DFT results

Crystal, Space group, Theory, Mean net atomic charge of Na from Bader analysis [e], Mean net atomic charge of Sc from Bader analysis [e], Mean net atomic charge of Ge from Bader analysis [e], Mean net atomic charge of O from Bader analysis [e]
NaScGe2O6, C2/c, DFT-r2SCAN, 0.90, 2.15, 2.50, -1.34